| formula | space group | method | result |
|---|---|---|---|
| Al2Cu4FeZn | P4/mmm | r²SCAN | unscreened Drude ħω_p 6.73 eV; lowest unscreened intraband plasma energy over electric-field directions 6.49 eV; lowest plasmon energy 15.51 eV; plasmonic quality factor −ε_1/ε_2 at 633 nm 0.19; solar absorptivity of the opaque material 36 %; visible light transmittance of a 10 nm film 29 % |
| Ga9Rh2Y3 | Immm | r²SCAN | unscreened Drude ħω_p 3.10 eV; lowest unscreened intraband plasma energy over electric-field directions 2.77 eV; lowest plasmon energy 14.84 eV; solar absorptivity of the opaque material 44 %; visible light transmittance of a 10 nm film 18 %; hyperbolic window width 0.00 eV |
| LaPPt3 | P4mm | r²SCAN | unscreened Drude ħω_p 3.88 eV; lowest unscreened intraband plasma energy over electric-field directions 3.74 eV; lowest plasmon energy 13.89 eV; plasmonic quality factor −ε_1/ε_2 at 633 nm 0.32; solar absorptivity of the opaque material 42 %; visible light transmittance of a 10 nm film 31 % |
| AgLa2Zn | Pmm2 | r²SCAN | unscreened Drude ħω_p 3.57 eV; lowest unscreened intraband plasma energy over electric-field directions 3.41 eV; lowest plasmon energy 11.30 eV; plasmonic quality factor −ε_1/ε_2 at 633 nm 0.42; solar absorptivity of the opaque material 37 %; visible light transmittance of a 10 nm film 27 % |